Mg3Zn8InTe12 (P1, No. 1), (010)-oriented surface by DFT-r2SCAN → γ_surf 0.3 J m⁻²
Sr2BiGaS5 (Pnma, No. 62), (210)-oriented surface by r2SCAN+rVV10 → γ_surf 0.5 J m⁻²
GaAl4P5 (P21, No. 4) by DFT-r2SCAN → modulus of rigidity 51 GPa, modulus of elasticity 129 GPa
TlPb3HfNb3O13 (R3) by the study of doping limits (r2SCAN, against HSE06's band edges) → p-type doping limit above the VBM 1.29 eV
PtZr8P4Se8 (R-3m, No. 166) by DFT-r2SCAN → net magnetic moment μ 0.0 μB per atom
Au2Ti4N3 (P-3m1, No. 164), (0001)-oriented surface by DFT-r2SCAN → γ_surf 1.0 J m⁻²
Ni3Ir13 (Amm2, No. 38) by DFT-r2SCAN → density 20.27 g/cm³, energy relative to competing phases 80 meV/atom, atomization energy per atom 6.59 eV per atom, D(EF) 1.09 per eV per atom
Li7Mg8Zn18Ga7O40 (P1, No. 1) by DFT-r2SCAN → density 4.61 g/cm³, energy relative to competing phases 32 meV/atom, atomization energy per atom 4.36 eV per atom